Simulation summary

## tetragonal Na2NbO3F [#107]
r²SCAN results
hole mass (harmonic mean over directions): 1.611 m_e

## monoclinic LuH2Se2Cl [#11]
MGGAC results
remark: doubtful
hole mass (harmonic mean over directions): 0.713 m_e

## monoclinic YPb2BiO6 [#12]
r2SCAN+rVV10 results
hole mass (harmonic mean over directions): 1.424 m_e

## orthorhombic MgCdZn2O4 [#25]
rVV10 results
remark: doubtful
hole mass (harmonic mean over directions): 0.502 m_e

## triclinic SnPbSe4O12 [#2]
PBEsol+D3(BJ) results
hole mass (harmonic mean over directions): 2.631 m_e
energy of mixing from SnSe2O6 and PbSe2O6 in the P21/c structure: 0.326 meV/atom

## rhombohedral Rb4HgSb2 [#166]
r²SCAN results
remark: doubtful
hole mass (harmonic mean over directions): 1.993 m_e

## SnSi5 [Imm2]
AK13 results
hole mass (harmonic mean over directions): 0.242 m_e

## tetragonal CaMg2H6 [#123]
EV93 results
hole mass (harmonic mean over directions): 0.703 m_e

## monoclinic In3GaSeS3 [#6]
TASK results
hole mass (harmonic mean over directions): 0.814 m_e

## tetragonal CaZnMo2O8 [#82]
SG4 results
remark: doubtful
hole mass (harmonic mean over directions): 2.053 m_e

## YMg2SbO6 [R3]
r2SCAN+D3(BJ) results
remark: doubtful
hole mass (harmonic mean over directions): 3.818 m_e

## trigonal GaB3As3Bi [#156]
MS1 results
remark: doubtful: the gap is so narrow that the bands may be inverted
hole mass (harmonic mean over directions): 0.211 m_e

## rhombohedral YInS2 [#166]
r²SCAN results
hole mass (harmonic mean over directions): 0.315 m_e
shear modulus (Hill average): 25.90 GPa
Young's modulus (Hill average): 65.65 GPa
elastic constant C11: 88.02 GPa
elastic constant C12: 24.34 GPa

## trigonal RbFeO6Cl [#149]
r²SCAN results
remark: doubtful
hole mass (harmonic mean over directions): 2.209 m_e

## tetragonal MgGa2Se4 [#111]
r²SCAN results
remark: doubtful
hole mass (harmonic mean over directions): 0.839 m_e

## MgZnCdSSe2 [Cc]
r2SCAN+SOC results
hole mass (harmonic mean over directions): 0.449 m_e